Crystal & Symmetry & System & Theory & Remark & Result \\
\hline
tetragonal tantalum trialuminide & I4/mmm, #139 & TiAl3-type (D022) structure, pulled in tension along [001] under a constant hydrostatic pressure of 4 GPa, other stresses allowed to relax, with stress and strain zeroed at the pressurized state & r²SCAN & past the first instability in r2SCAN & transverse strain (perpendicular to the load and to [100], at 17.5% tensile strain) -1.7 %; transverse strain (perpendicular to the load and to [100], at 20% tensile strain) -1.8 %; transverse strain (perpendicular to the load and to [100], at 22.5% tensile strain) -2.0 %; transverse strain (perpendicular to the load and to [100], at 25% tensile strain) -2.1 %; transverse strain (perpendicular to the load and to [100], at 27.5% tensile strain) -2.2 %; transverse strain (perpendicular to the load and to [100], at 30% tensile strain) -2.3 % \\
cubic boron arsenide & F4̄3m, #216 & tensile axis [100], superimposed isotropic tension held at 2 GPa, remaining stresses relaxed, with the hydrostatically expanded crystal as the stress and strain reference & r²SCAN & - & transverse strain (along [010], at 30% tensile strain) -0.4 %; transverse strain (along [010], at 32.5% tensile strain) -0.4 %; transverse strain (along [010], at 35% tensile strain) -0.3 %; transverse strain (along [010], at 37.5% tensile strain) -0.4 % \\
hexagonal vanadium aluminum carbide & P6₃/mmc, #194 & MAX structure, stretched along [101̄0] with every other stress component held at zero & r²SCAN & - & transverse strain (along [-12-10], at 1% tensile strain) -0.2 %; transverse strain (along [-12-10], at 2.5% tensile strain) -0.4 %; transverse strain (along [-12-10], at 5% tensile strain) -0.7 %; transverse strain (along [-12-10], at 7.5% tensile strain) -1.0 %; transverse strain (along [-12-10], at 10% tensile strain) -1.1 %; transverse strain (along [-12-10], at 12.5% tensile strain) -1.2 % \\
Mo & Im-3m & ordered alloy with Mn on 1 of 16 Mo sites, neutral Mo15Mn cell of symmetry Pm-3m, in tension along [100], other stresses relaxed & r²SCAN & - & transverse strain (along [010], at 13.4% tensile strain) -3.7 %; transverse strain (along [010], at 15% tensile strain) -4.3 %; transverse strain (along [010], at 17.5% tensile strain) -5.3 % \\
tetragonal silica & P4₁2₁2, #92 & low-cristobalite structure, pulled along [001], all other stress components zero & r²SCAN & past the first instability in r2SCAN & transverse strain (perpendicular to the load and to [100], at 30% tensile strain) -2.8 %; transverse strain (perpendicular to the load and to [100], at 32.5% tensile strain) -3.5 %; transverse strain (perpendicular to the load and to [100], at 35% tensile strain) -4.1 %; transverse strain (perpendicular to the load and to [100], at 37.5% tensile strain) -4.7 %; transverse strain (perpendicular to the load and to [100], at 40% tensile strain) -5.2 %; transverse strain (perpendicular to the load and to [100], at 42.5% tensile strain) -5.7 % \\
copper & Fm3̄m, #225 & ordered alloy with nickel at a site fraction x = 1/16 on the copper sublattice, Cu₁₅Ni, no net charge, symmetry Im-3m, stretched along [110], other stresses zero & r²SCAN & - & transverse strain (perpendicular to the load and to [001], at 1% tensile strain) 0.1 %; transverse strain (perpendicular to the load and to [001], at 2.5% tensile strain) 0.4 %; transverse strain (perpendicular to the load and to [001], at 5% tensile strain) 0.9 %; transverse strain (perpendicular to the load and to [001], at 6.2% tensile strain) 1.2 %; transverse strain (perpendicular to the load and to [001], at 7.5% tensile strain) 1.5 %; transverse strain (perpendicular to the load and to [001], at 8.8% tensile strain) 1.9 % \\